* monoclinic Pd3NiGe2Si2 (space group Pm, monoclinic), -0.75% uniaxial strain along [100]: MACE-MPA-0 (machine-learned potential) strain energy 0.354 meV atom⁻¹, applied uniaxial stress (σ > 0 for tension) -1.008 GPa
* ordered GaTe0.5Se0.25S0.25, ultrathin sheet, +1.2% biaxial strain in its plane: PET-OMat-S (machine-learned potential) strain energy 2.287 meV atom⁻¹, mean in-plane stress (σxx + σyy)/2 (negative in compression) 0.886 N/m